Crystal & System & Theory & Remark & Result \\
\hline
a free-standing (011) film of 8 cation layers cut from monoclinic (P21/c) Hf0.5Zr0.5O2 & Hf and Zr in alternate planes, bare & r2SCAN+rVV10 & the same calculation in HSE06 missed its lab check; the k-mesh can miss a band edge & ionisation potential from the bulk valence band maximum averaged over the two faces 6.31 eV \\
a free-standing (110) film of 8 cation layers cut from polar orthorhombic (Pca21) HfO2 & polar axis c, 1×2 cell, bare & r2SCAN+rVV10 & not checked against measurements; the k-mesh can miss a band edge & energy from the valence band maximum to the vacuum level (average of both surfaces) 5.85 eV; EA (average of both surfaces) 1.61 eV; computed energy band gap (counting any surface states) 4.25 eV \\
a free-standing (100) film of 6 cation layers cut from monoclinic (P21/c) ZrO2 & at +3% biaxial strain, bare & r2SCAN+rVV10 & the same calculation in HSE06 missed its lab check; the k-mesh can miss a band edge & ionisation potential from the bulk valence band maximum averaged over the two faces 7.76 eV \\